We ran r2SCAN+rVV10 on the band of the rock of NH2 bonded to Mo (one mode per cell) at the reacting site after the step N-MoF5* + NH3 → N-MoF4(NH2)* + HF (earlier: MoF6 binds at N-H and loses F as HF; one surface proton had also moved) on (0001)-oriented β-Si3N4 with 6.0 NH2 and 6.0 NH surface species per nm² (A_cell = 1.5 nm²) (remark: such values missed their lab check in r2SCAN+rVV10; the product may have lower forms) and found that its vibrational frequency in the harmonic approximation is 723 cm⁻¹.
We ran RPBE//r2SCAN+rVV10 on the reaction Si2H6(g) → SiH3* + SiH3* (dissociative adsorption; the two halves go to the two atoms of one dimer) at whichever two nearby dimer atoms give the lowest path (bare Si and bare Si) on clean Si(001)-2×1 (2.36 nm² cell) (remark: not checked against measurements) and found that its adsorption energy before reaction (negative if bound) is 0.14 eV and its energy of reaction, from isolated reactants to product is -1.76 eV.
When an O atom (bonded to 4 In at 2.07 to 2.32 Å) in low-density a-InGaZnO4 model with ρ = 5.53 g·cm⁻³ (quenched, defect-free, sample ID 3) is calculated with r2SCAN (remark: such values missed their lab check; a learned potential made the glass; the sign means little, as η is near 1), the ¹⁷O C_Q is 2.40 MHz and the electric-field-gradient (EFG) asymmetry η is 0.96.
When tetragonal YAu2 (space group I4/mmm, No. 139) is calculated with RPBE + Boltzmann transport (remark: the same calculation in r2SCAN missed its lab check), the a-axis electron mean free path at 295 K, ρλ/ρ_ph is 13.3 nm, the phonon-limited electron mean free path at 295 K along the c axis, calculated as ρλ divided by the phonon-limited resistivity is 14.5 nm, the current-weighted electron MFP along a at 295 K is 14.4 nm and the c-axis electron mean free path at 295 K (current-weighted average) is 15.2 nm.
When a Mn substitutional on Si (MnSi) in 4H-silicon carbide (4H polytype, charge -2, spin 5/2, on the hexagonal site of Si, about C3v symmetry, nucleus: Si with 4 C at 1.82 to 1.90 Å, 3.08 Å from the atom with the most spin, mean of 3 alike) is calculated with PBEsol on HSE06 geometries (remark: the isotropic part lacks core polarization), the ²⁹Si isotropic hyperfine coupling constant is -5.53 MHz and the anisotropic part b of the silicon-29 hyperfine interaction (where A∥ = a + 2b) is -0.44 MHz.
We ran r2SCAN on the Σ9 (7 7 10)/(-1 -1 14)[1-10] asymmetric tilt grain boundary in bcc Mo (remark: this method missed its lab check) and found that its GB energy is 2.264 J/m^2 and its excess volume divided by interface area, δV is 0.29 Å.
We ran PBEsol ΔSCF on r2SCAN+rVV10 geometries on a C atom (bonded to 3 H and C) of gaseous toluene (isolated molecule) and found that its vacuum-referenced C 1s core-level binding energy calibrated against one experimental peak is 290.68 eV and its ΔBE(C 1s) vs. gas-phase CH4 (reference C bonded to 4 H) is -0.16 eV.
When the surface reaction SiH3SiH2SiH2* → SiH2SiH2* + SiH3* on the Si termination of TiSi(210) indexed with b < c < a is calculated with harmonic transition-state theory on rev-vdW-DF2 (remark: this method missed its lab check on barriers; an adsorbate has partly split), the 200 °C forward rate constant, log10(k/s⁻¹) is 7.0, the 300 °C forward rate constant, log10(k/s⁻¹) is 8.0 and the 400 °C forward rate constant, log10(k/s⁻¹) is 8.8.
When F atom adsorbed on the surface of a freestanding 1T-SnS2 monolayer is calculated with dielectric-dependent range-separated hybrid r2SCAN (remark: the same atoms are lower as another defect; such values missed their lab check), the (+1/-1) charge transition level above the VBM is 1.90 eV, the (+1/-1) charge transition level below the CBM is 1.69 eV and the ε(+1/-1) − E_vac is -6.13 eV.
When H atom transfer from adsorbed CH3CH(CH3)CH(CH3)CH3 to the Al-terminated RuAl(100) surface, leaving CH3CH(CH3)C(CH3)CH3* is calculated with harmonic transition-state theory on RPBE//rev-vdW-DF2 (remark: the reactant is unbound in this method, so this means little), the 200 °C forward rate constant, log10(k/s⁻¹) is -9.7, the 300 °C forward rate constant, log10(k/s⁻¹) is -6.0 and the 400 °C forward rate constant, log10(k/s⁻¹) is -3.4.
We ran r2SCAN with semicore states on an In atom (bonded to 6 O at 2.10 to 2.38 Å) in a-In–Ga–Zn–O with cation ratio In:Ga:Zn = 4:2:3 (quenched, defect-free, sample ID 4) (remark: such values missed their lab check, which had only other elements; a learned potential made the glass) and found that its QCC C_Q for In-115 is -172 MHz.
We ran optB88-vdW//r2SCAN+rVV10 on the reaction aniline → C6H6N* + H* (by C-H scission) on bare W(110) (1.13 nm² cell) (remark: not checked against measurements) and found that its ΔE_rxn (separated reactants → adsorbed products) is -2.97 eV.
When polar orthorhombic (Pca21) Hf0.5Zr0.5O2 with Sr on 3.12% of the cation sites and compensating vacancies on 1.56% of the O sites (single-domain (001) epitaxial film at 0% in-plane biaxial strain, single Zr16Hf15SrO63 SQS, 1 ∥ long axis, 3 ∥ polarization defined relative to the fluorite phase) is calculated with r2SCAN (remark: not checked against measurements), the piezoelectric charge constant d33,f of a clamped film, perpendicular to the film plane is -3.54 pm/V.
When RuOF2 adsorbed on Ru(0001) is calculated with detailed balance with unit sticking on optB88-vdW//rev-vdW-DF2 (remark: the same calculation in rev-vdW-DF2 missed its lab check on binding energies; some starts fell apart, so it may be short-lived), the log₁₀ of the desorption rate coefficient in s⁻¹ at 200 °C is -26.1, the log₁₀ of the desorption rate coefficient in s⁻¹ at 300 °C is -18.5 and the log₁₀ of the desorption rate coefficient in s⁻¹ at 400 °C is -13.2.
We ran r2SCAN+rVV10 on H2O adsorbed on a full inhibitor layer of butanethiol (bound by BuSH → C4H9S* + ½ H2; 5.6 per nm²) on pristine (100) surface of TiN (slab cell with a surface area of 1.78 nm²) (remark: includes a rearrangement of the surface) and found that its shortest adsorbate–surface O–Ti distance (O of the adsorbate, Ti of the surface) is 2.08 Å, its shortest adsorbate–surface H–S distance (H of the adsorbate, S of the surface) is 1.89 Å, its largest O-H bond stretch on adsorption is 7 % and its q_Bader of the adsorbed molecule is -0.07 e.
When one additional F atom incorporated in an amorphous Ti35Si22N43 matrix (averaged over supercells, no ZPE correction) is calculated with RPBE on rescaled r2SCAN geometries (remark: not checked against measurements; the glass itself settled at a site, which makes this unsure; for H in metallic glasses such barriers are mostly above the measured ones; a learned potential made the glass), the diffusion energy barrier is 2.39 eV.